DFT results

Formula	Space group	System	Method	Atomic volume [Å3/atom]
ZnAl5Y4	Amm2	+1% uniaxial strain parallel to [100]	MACE-MPA-0 (machine-learned potential)	22
InWV	P3m1	-	TPSS	16
Zr2Ni3	Cmce	-	OFR2	15
LiBi2NbSe6	C2/m	-	PBEsol	27